{"formula": "niobium impurity at the CSL Σ5 (310)[001] symmetric tilt boundary in fcc copper", "case": "substitutional at the most open Cu site, one solute per 0.81 nm²", "xc": "DFT-r2SCAN", "remark": "this method missed its lab check", "energy of the segregated solute minus that of the solute on a substitutional site in bulk Cu [eV]": -1.22}